Computed values

gaseous ZrCl2(NHtBu), name: (tert-butylamido)dichlorozirconium by ωB97M-V//ωB97X-D3(BJ) (remark: not checked against measurements) -> adiabatic ionization energy (rearranged cation) 6.59 eV
underdense amorphous InGaZnO₄ of density 5.24 g/cm³, O atom (bonded to 1 Ga and 2 Zn; 3.48 Å from the defect) at an O vacancy (charge +2; the missing O was bonded to 1 In and 3 Zn; nearest metals In at 2.2 Å, Zn at 2.3 Å, Zn at 2.4 Å, Zn at 2.5 Å and Ga at 3.6 Å) by HSE06 on r²SCAN geometries (remark: such values missed their lab check; a learned potential made the glass; includes a lasting rearrangement of the glass) -> ¹⁷O quadrupolar coupling constant C_Q 4.95 MHz
NH₂* + O* → NH* + OH* step on the (100) surface of TiN with mixed N/Ti termination by r²SCAN+rVV10//rev-vdW-DF2 (remark: not checked against measurements) -> reaction energy with each species adsorbed separately 0.66 eV
(100) 180° domain wall in orthorhombic Pca21 ZrO₂, with the tetragonal pattern reversed and the polar layers in register, strained across the polar axis by -3% along a and 0% along b by HSE06 on r²SCAN+rVV10 geometries (remark: not checked against measurements) -> calculated bandgap energy (of a single domain, on the supercell's k-mesh) 5.6 eV, calculated bandgap energy (with the walls, on the supercell's k-mesh) 5.3 eV, upward shift of the valence band top from its single-domain position 0.11 eV, ΔE_CBM (vs. single domain) -0.12 eV
α-quartz SiO2 (space group P3221), interstitial Li, net spin 1 μB at charge 0 and 0 μB at charge -1 by HISS (remark: one charge is never the lowest (negative U); this method missed its lab check) -> transition level ε(0/-1) measured from the VBM 6.92 eV, transition level ε(0/-1) measured down from the CBM 2.05 eV
gaseous Ru(CO)3(N2), name: tricarbonyl(dinitrogen)ruthenium by ωB97X-D3(BJ) -> zero-point energy 0.900 eV
[Pt(H₂O)₄]²⁺(aq) + C₂H₃N₃(aq) ⇌ [Pt(C₂H₃N₃)(H₂O)₃]²⁺(aq) + H₂O, ligand, in any protonation state: 1,2,4-triazole by ωB97M-V/SMD//B3LYP-D4 with no outer waters (remark: this method missed its lab check; the method's mean absolute error on like measurements is 8.1 log units) -> log K for binding at 25 °C 12.0, ΔrG⦵(25 °C) -68.4 kJ mol⁻¹
amorphous HfO₂ with 6.7 OH/nm², reaction Ru(tmm)(CO)3 → Ru(tmm)(CO)2* + CO (Ru(tmm)(CO)3 = tricarbonyl(trimethylenemethane)ruthenium) at a full inhibitor layer of acetylacetone (enol) (bound by Hacac + OH* → C5H7O2* + H2O; 3.3 per nm²), less one molecule per cell,, 1.19 nm² periodic slab, gas held at 10 Pa by transition-state theory on HSE06-D3(BJ)//r²SCAN+rVV10 (remark: not checked against measurements; from a constrained structure, not a true saddle; one patch of a glass that a learned potential made; with estimated vibrations) -> log10(r_net / s⁻¹) per site at 150 °C, competing reactions neglected -23.2, log10(r_net / s⁻¹) per site at 250 °C, competing reactions neglected -18.9, log10(r_net / s⁻¹) per site at 350 °C, competing reactions neglected -15.9
antipolar orthorhombic (Pbca) Hf0.5Zr0.5O2 with Ca on 6.25% of the cation sites and Nb on 12.5% of the cation sites, stress-free, one quasi-random Hf13Zr13Nb4Ca2O64 cell by r²SCAN+rVV10 -> volume per cation 33.26 Å³
gas-phase DI channel e⁻ + NbF₂Cl₃ → 2e⁻ + NbF₂Cl₂⁺ + Cl by B2GP-PLYP-D3(BJ)//ωB97X-D3(BJ) (remark: not checked against measurements) -> thermochemical threshold Eth(0 K) 11.25 eV
interstitial W in amorphous Ru₈₀P₂₀, relaxed from the largest voids, site-averaged by PBEsol on r²SCAN geometries (remark: not checked against measurements; a learned potential made the glass) -> solution energy with bulk tungsten as the reference state 0.52 eV
Ge(100)(2×1) with two H atoms per dimer (one on each Ge), etch step (*Ge)2(*GeH)GeH + H2(g) → (*Ge)(*GeH)GeH2 + *GeH (H2 breaking the Ge-Ge back bond), 1.28 nm² supercell by rev-vdW-DF2//r²SCAN+rVV10 (remark: r2SCAN+rVV10 missed its lab check on barriers) -> activation energy from the adsorbed state 2.21 eV, transition-state energy relative to the separated reactants 2.15 eV, back-reaction barrier 1.33 eV, effective activation energy Ea,eff (greatest rise from any state to any later state) 2.21 eV
polar orthorhombic (Pca21) Hf₀.₅Zr₀.₅O₂ with Lu on 6.25% of the cation sites and compensating vacancies on 1.56% of the O sites, (111) film, in-plane biaxial strain -2%, a single quasi-random Hf₁₅Zr₁₅Lu₂O₆₃ configuration by r²SCAN+rVV10 -> effective number of nearest neighbors of Lu 6.4, average bond length of Lu 2.201 angstrom, effective number of nearest neighbors of Hf 6.7, average bond length of Hf 2.117 angstrom, effective number of nearest neighbors of Zr 6.7, average bond length of Zr 2.129 angstrom
Ru(0001) (clean surface), O atom (in CO; bonded to C) of reacted CoCp(CO)2 (split into C6H5CoO (on Ru) and CO (on Ru)), surface concentration Γ = 0.99 nm⁻² by r²SCAN+rVV10 (remark: other products may be lower) -> interatomic distance between bonded O and C atoms 1.16 angstrom, vertical distance above the highest heavy atom of the adsorbate-free surface 3.1 angstrom
the reaction CO2* → CO* + O* on Si-terminated CoSi2(111) precovered with 3.6 CO per nm², 1.12 nm² cell by harmonic transition-state theory on rev-vdW-DF2 (remark: this method missed its lab check on clean surfaces' barriers; any barrier to entering the layer is left out) -> decadic logarithm of the reactive sticking coefficient at 300 °C in the absence of blocking by the layer -2.8
Ir(111), with a quarter layer of O in fcc hollows (2×2), surface Ir atom (bonded to 9 Ir, and to O of the adsorbate; 1.2 Å below the adsorbate-free surface's top heavy atom) beside intact adsorbed MoO2Cl2, coverage 0.98 per nm² by r²SCAN+rVV10 (remark: a bond of the surface opens) -> min. Ir-Ir bond distance 2.65 angstrom, maximum Ir–Ir bond length 2.83 angstrom, Ir–O(ads) bond length 2.01 angstrom